Calculated properties

Rn [Fm-3m]; rVV10 (remark: doubtful: two programs disagree under rVV10); cell volume per atom 59 Å³ per atom
TaY3O7 [Cmcm]; hybrid DFT (HSE06); computed minimum direct band gap 5.183 eV
VCuO3 [Im-3], +1.6% biaxial strain in the (111) plane; TPSS; electronic density of states near the Fermi level (within about 0.4 eV) 0.692 states/eV per atom
TiHf3S8 [R-3m]; DFT-LDA (remark: doubtful: the gap is so narrow that the bands may be inverted); direction-averaged hole mass m_h (harmonic mean) 0.276 mₑ